PBEsol ΔSCF on r2SCAN+rVV10 geometries gives an F atom (in CF; bonded to C) of reacted CF2 (split into CF (on Ga and O) and F (on Ga and Zn)) on bare amorphous InGaZnO4 (coverage 0.86 per nm²) (remark: its lab check passed, but had no case like this; one small patch, and a learned potential made the glass; other products may be lower; less sure, as electrons probably drifted into a level that the hole pulls down) a core-level F 1s binding energy (from the vacuum level of the adsorbate-free surface, calibrated to one measured line) of 694.01 eV.

r2SCAN on r2SCAN+rVV10 geometries predicts that the adsorbed product of the step O-SiH2(NEt2)* + N2O → O-SiH(NEt2)(OH)* + N2 (earlier: SiH2(NEt2)2 binds at O-H and loses NEt2 as HNEt2) on OH-terminated α-cristobalite SiO2(101) bearing 4.9 single Si–OH groups per square nanometer (adsorbed at a surface density of 0.61 × 10¹⁴ per cm²) (remark: the product may have lower forms) has a shift of the vacuum level by the adsorbate (relative to the adsorbate-free surface) of -0.33 eV.